Calculations on GdNiAl (P6̄2m, hexagonal) with DFT (PBEsol) yield an elastic constant C13 of 87.63 GPa, an elastic constant C33 of 128.1 GPa, an elastic constant C44 of 59.10 GPa, a largest spin moment on one atom of 6.989 μB, a Poisson's ratio (Hill average) of 0.327 and a longitudinal speed of sound in a polycrystal of 4.407 km/s. With DFT (PBEsol), we obtain for Mg₃Y₄Ir (P4/mmm, tetragonal) a density of states within about 0.4 eV of the Fermi level of 0.831 states/eV per atom.